Simulation summary

(0001) surface of β-Si₃N₄ bearing 6.0 NH₂ and 6.0 NH per square nanometer, band of the less bonded N-H stretch of hydrogen-bonded NH2 bonded to Hf and Si (one mode per cell) at the reacting site before the step N-HfCl2(NH2)* + NH3 → N-HfCl(NH2)2* + HCl (earlier: HfCl4 binds at N-H and loses Cl as HCl, then NH3 replaces the grafted group's Cl with NH2, releasing HCl), supercell cross-section 1.5 nm² | GGA-PBEsol | mean length of the stretching bonds: 1.026 Å